DFT results

r²SCAN run on BeCd2HgTe4 (Pmm2) finished: unit-cell parameter a = 4.446 Å, b lattice parameter = 8.931 Å, lattice parameter c = 6.395 Å
r²SCAN run on BaSc2Pt2 (I4/mmm), Zr substituting for Sc, 1 in 10 finished: unit-cell parameter a = 4.569 Å, lattice parameter c = 11.71 Å, mean dopant-site bond length (CN = 4) = 2.696 Å, ΔV_atom/V_atom = 0.108 %
GGA-PBEsol run on InTe (I4/mcm) finished: unit-cell parameter a = 8.324 Å, lattice parameter c = 7.055 Å, ρ_calc = 6.588 g/cm3, ⟨dNN⟩ = 3.000 Å, shortest interatomic distance = 2.831 Å [experiment: a = 8.44, c = 7.2 Å (tetragonal), density = 6.29 g/cm³ (298 K)]
r²SCAN run on HfTi4Zn5 (P4/mmm) finished: unit-cell parameter a = 3.151 Å, lattice parameter c = 15.81 Å, ρ_calc = 7.373 g/cm3, ⟨dNN⟩ = 2.717 Å, mean interatomic distance between titanium and its 8 nearest neighbouring atoms = 2.706 Å
r2SCAN+D3(BJ) run on Hf3S7Se3Sn2 (P3m1), Se-site Bi (Bi_Se) (site 1 of 3), 1/9 substitution finished: unit-cell parameter a = 3.687 Å, lattice parameter c = 30.69 Å, mean dopant-site bond length (CN = 3) = 2.790 Å, ΔV_atom/V_atom = 2.100 %
r2SCAN+D3(BJ) run on Mo3S4Se4Ti (P3m1) finished: unit-cell parameter a = 3.271 Å, lattice parameter c = 25.21 Å
GGA-PBEsol run on Mo2NiRu3 (P-6m2), Mo-site W (W_Mo), 12.5% W doping finished: unit-cell parameter a = 2.724 Å, lattice parameter c = 12.74 Å, mean dopant-site bond length (CN = 12) = 2.704 Å, ΔV_atom/V_atom = 0.234 %
r²SCAN run on ordered Sn0.375Ge0.375Si0.25 (Pm), Sn-site In (In_Sn) (next to 1 Ge, 1 Si and 2 Sn), 1/12 substitution finished: unit-cell parameter a = 7.300 Å, b lattice parameter = 4.169 Å, lattice parameter c = 14.10 Å, mean dopant-site bond length (CN = 4) = 2.654 Å, ΔV_atom/V_atom = -0.333 %
r2SCAN+D3(BJ) run on Se4TaZr (P-3m1), Se-site S (S_Se) (next to 3 Ta), 1/16 substitution finished: unit-cell parameter a = 3.627 Å, lattice parameter c = 12.37 Å, mean dopant-site bond length (CN = 3) = 2.484 Å, ΔV_atom/V_atom = -0.623 %
r²SCAN run on MoSn2 (I4/mcm) finished: unit-cell parameter a = 6.787 Å, lattice parameter c = 5.412 Å
r²SCAN run on MgCd2Zn3O6 (Pm) finished: unit-cell parameter a = 5.721 Å, b lattice parameter = 3.313 Å, lattice parameter c = 8.333 Å
r²SCAN run on anticotunnite Li2O, Li-site Ir (Ir_Li) (3-fold site), 6.25% Ir doping finished: unit-cell parameter a = 5.205 Å, b lattice parameter = 3.056 Å, lattice parameter c = 6.355 Å, mean dopant-site bond length (CN = 3) = 2.126 Å, ΔV_atom/V_atom = 10.20 %
r²SCAN run on Au4In3Sn3 (P3m1), Au-site Pt (Pt_Au) (site 4 of 4), 8.33% Pt doping finished: unit-cell parameter a = 4.508 Å, lattice parameter c = 13.31 Å, mean dopant-site bond length (CN = 8) = 2.790 Å, ΔV_atom/V_atom = -1.006 %
r2SCAN+rVV10 run on TaMo3Se6Te2 (P3m1), Cl substituting for Se (site 1 of 6), 1 in 18 finished: unit-cell parameter a = 3.404 Å, lattice parameter c = 26.48 Å, mean dopant-site bond length (CN = 3) = 2.523 Å, ΔV_atom/V_atom = -0.158 %
r²SCAN run on BiLa4Sb3 (I4/mmm), Sb-site Te (Te_Sb) (site 2 of 2), 1/12 substitution finished: unit-cell parameter a = 6.584 Å, lattice parameter c = 13.17 Å, mean dopant-site bond length (CN = 6) = 3.341 Å, ΔV_atom/V_atom = -0.164 %
r2SCAN+D3(BJ) run on S6Se2Sn3Ti (P-3m1) finished: unit-cell parameter a = 3.647 Å, lattice parameter c = 23.85 Å